Calculated properties

* Mn3CrS4 [Pmn21]: r2SCAN ΔHf -0.97 eV per atom
* trigonal CsCrVCl₆ [P3m1]: r2SCAN+rVV10 volume per atom 28.6 A^3/atom
* tetragonal AgFeBr₄ [P4̄2c]: r2SCAN+U+rVV10 largest atom-resolved magnetic moment 3.88 Bohr magnetons, net magnetization 0.31 T, energy advantage of parallel spin alignment over the best alternative arrangement 2.5 meV per magnetic atom
* hexagonal Ta₃N₂S₂ [P6₃/mmc]: r2SCAN+rVV10 magnetic moment per atom 0.00 Bohr magnetons per atom
* AgHg2Xe2I5 [Cm]: r2SCAN+D4 density 5.07 g/cm^3, formation energy with respect to competing phases 19 meV per atom
* tetragonal MgCoGa₅ [P4/mmm]: r2SCAN magnetic moment per atom 0.00 Bohr magnetons per atom
* monoclinic NaHP₂O₆ [Cc]: r2SCAN magnetic moment per atom 0.00 Bohr magnetons per atom
* tetragonal AcOF [P4/nmm]: HSE06 calculated direct gap Eg^dir 5.83 eV
* orthorhombic AgVO₃ [Pbcm]: PBE calculated direct gap Eg^dir 1.61 eV
* rhombohedral BaHf(BO₃)₂ [R3̄c]: PBE density 5.37 g/cm^3, formation energy with respect to competing phases -33 meV per atom, cohesive energy (E_coh) 6.92 eV per atom
* monoclinic Cd₂(CO₃)(SeO₃) [P2₁/m]: HSE06 calculated direct gap Eg^dir 4.85 eV
* KBaRuO4 [C2/m]: r2SCAN magnetic moment per atom 0.00 Bohr magnetons per atom
* MnSn2O6 [P-421m]: r2SCAN+U ΔHf -1.88 eV per atom
* orthorhombic Cs₄Ag₂Te₃ [Cmcm]: r2SCAN density 4.02 g/cm^3, formation energy with respect to competing phases 21 meV per atom, cohesive energy (E_coh) 2.59 eV per atom
* tetragonal CsSrTeCl [P4/nmm]: DD-RSH-CAM with spin-orbit coupling offset of the lowest direct gap above the band gap calculated with DD-RSH-CAM 0.00 eV
* LuTiO3 [Pnma]: r2SCAN density 8.06 g/cm^3, formation energy with respect to competing phases 26 meV per atom, cohesive energy (E_coh) 7.00 eV per atom
* tetragonal TlMoF₄ [I4₁md]: a study of an altermagnet's splitting in HSE06 (with r2SCAN+U's k-mesh correction) mean AM spin splitting at the HSE06 level 0.027 eV
* NbOTe [P4/nmm]: r2SCAN+rVV10 volume per atom 18.7 A^3/atom
* monoclinic As₂TeSe₂ [C2]: HSE06 calculated band gap Eg 0.85 eV [lab value: As2TeSe2 (amorphous): optical gap = 1.01 eV (optical absorption edge)]
* orthorhombic CuHgSeI [P2₁2₁2₁]: HSE06+D3 ΔHf -0.28 eV per atom
* hexagonal CaPt₂Pb [P6₃/mmc]: r2SCAN+rVV10 density 12.66 g/cm^3, cohesive energy (E_coh) 5.00 eV per atom, DOS at the Fermi level 0.48 per eV per atom
* monoclinic Sr₄NiCo₂O₉ [C2/m]: r2SCAN ΔHf -2.13 eV per atom
* hexagonal Pd₂Ge: PBE density 10.25 g/cm^3, cohesive energy (E_coh) 4.25 eV per atom, DOS at the Fermi level 0.23 per eV per atom [lab value: density = 10.69 g/cm³ (Fe2P type, X-ray density)]
* orthorhombic Ca₂Ga₂O₅ [Ima2]: r2SCAN bulk elastic modulus 145 GPa